DFT results

formula; space group; case; method; remark; result
ordered RbTe0.75Se0.25; Pm, No. 6; in the unit cell of Cs4Te3Se; r²SCAN; -; "mean NN distance 3.199 Å; mean distance d_avg of the 11 nearest atoms from the Rb site 3.986 Å"
Ti2Mo2CN; Imm2; -4.5% biaxial strain in the (100) plane, other dimensions held; r²SCAN; -; "mean NN distance 2.025 Å; minimum first-shell coordination distance d_min of Ti 2.001 Å; maximum distance from Ti to its first-shell neighbors 2.089 Å"
Mg2Hg4SSe5; P3m1; -3% biaxial strain in the (0001) plane, other dimensions held; r²SCAN; -; "mean NN distance 2.554 Å; minimum first-shell coordination distance d_min of Se 2.527 Å; maximum distance from Se to its first-shell neighbors 2.628 Å"
Fe5Co5PtNi; Imm2, No. 44; +1% biaxial strain in (001), no Poisson relaxation; GGA-PBEsol; -; "mean NN distance 2.428 Å; minimum first-shell coordination distance d_min of Pt 2.567 Å; maximum distance from Pt to its first-shell neighbors 3.001 Å"
TaHf7N4; P3m1, No. 156; +1.6% biaxial strain in (0001), no Poisson relaxation; r²SCAN; -; "mean NN distance 2.265 Å; minimum first-shell coordination distance d_min of N 2.229 Å; maximum distance from N to its first-shell neighbors 2.290 Å"
Ti3Rh2Cu2Al; Pmm2; on the lattice of Ti3Co2Cu2Al; GGA-PBEsol; -; "mean NN distance 2.463 Å; mean distance d_avg of the 14 nearest atoms from the Rh site 2.738 Å"
TiNb2AlC2; P6_3/mmc, No. 194; in the unit cell of HfNb2AlC2; r²SCAN; -; "mean NN distance 2.318 Å; mean distance d_avg of the 6 nearest atoms from the Ti site 2.238 Å"
Mo2Ag3Co3; Amm2; on the lattice of Mo2Ru3Co3; GGA-PBEsol; -; "mean NN distance 2.448 Å; mean distance d_avg of the 12 nearest atoms from the Ag site 2.631 Å"
CaCrF6; Fm-3m, No. 225; in the unit cell of CaTiF6; r²SCAN; -; "mean NN distance 1.895 Å; mean distance d_avg of the 6 nearest atoms from the Cr site 1.838 Å"
K3BSb2; C2/c, No. 15; in the unit cell of K3BAs2; HSE; -; "mean NN distance 2.563 Å; mean distance between the Sb site and its first-shell neighbors 2.054 Å"
NbMoO5; Pmma, No. 51; in the unit cell of IrMoO5; r²SCAN; -; "mean NN distance 1.877 Å; mean distance d_avg of the 6 nearest atoms from the Nb site 1.936 Å"
Nb2Co3; I4/mmm; on the lattice of Nb2Ru3; r²SCAN; -; "mean NN distance 2.707 Å; mean distance d_avg of the 14 nearest atoms from the Co site 2.904 Å"
Ca2NiN2; I4/mmm, No. 139; shear strain of +3.6% between the [001] and [110] directions; HSE; -; "mean NN distance 2.032 Å; minimum first-shell coordination distance d_min of Ca 2.460 Å; maximum distance from Ca to its first-shell neighbors 2.529 Å"
RhCo3C; Pm-3m, No. 221; in the unit cell of RhCo3N; GGA-PBEsol; -; "mean NN distance 2.019 Å; mean distance d_avg of the 6 nearest atoms from the C site 1.865 Å"
Sr2TeCl2; R-3m, No. 166; in the unit cell of Sr2TeBr2; HSE06+D3; -; "mean NN distance 3.041 Å; mean distance d_avg of the 3 nearest atoms from the Cl site 2.966 Å"
L12 FePt3; Pm-3m, No. 221; uniaxially strained by +1.6% along [111], zero transverse strain; r²SCAN; not the ground state; "mean NN distance 2.751 Å; minimum first-shell coordination distance d_min of Pt 2.751 Å; maximum distance from Pt to its first-shell neighbors 2.780 Å"
MnIrCoPb; F-43m, No. 216; in the unit cell of MnIrCoGe; r²SCAN; -; "mean NN distance 2.565 Å; mean distance d_avg of the 8 nearest atoms from the Pb site 2.565 Å"
MnPt7; I4/mmm, No. 139; uniaxially strained by +1.5% along [110], zero transverse strain; GGA-PBEsol; -; "mean NN distance 2.733 Å; minimum first-shell coordination distance d_min of Mn 2.726 Å; maximum distance from Mn to its first-shell neighbors 2.792 Å"
ZrGeO4; Cm, No. 8; in the unit cell of TiGeO4; r²SCAN; -; "mean NN distance 1.811 Å; mean distance between the Zr site and its first-shell neighbors 2.009 Å"
Ga3Al2P4Sb; Imm2, No. 44; +4.5% biaxial strain in (001), no Poisson relaxation; HSE; -; "mean NN distance 2.480 Å; minimum first-shell coordination distance d_min of Ga 2.464 Å; maximum distance from Ga to its first-shell neighbors 2.645 Å"
VPt2S3Se3; Cm, No. 8; in the unit cell of SnPt2S3Se3; rev-vdW-DF2; -; "mean NN distance 2.459 Å; mean distance d_avg of the 6 nearest atoms from the V site 2.496 Å"
Mn2Fe5Pt; Imm2; on the lattice of Mn2Fe5Ni; GGA-PBEsol; -; "mean NN distance 2.351 Å; mean distance d_avg of the 12 nearest atoms from the Pt site 2.471 Å"
HfZrCo2Pt2Zn2; P-4m2; on the lattice of HfZrCo2Ni2Zn2; GGA-PBEsol; -; "mean NN distance 2.583 Å; mean distance d_avg of the 8 nearest atoms from the Pt site 2.586 Å"
SnS2; -; 2D sheet, in-plane ε_xx = ε_yy = -2.4%; r²SCAN; -; "mean NN distance 2.550 Å; height difference Δz between the highest and lowest atoms 2.985 Å; minimum first-shell coordination distance d_min of Sn 2.550 Å; maximum distance from Sn to its first-shell neighbors 2.550 Å"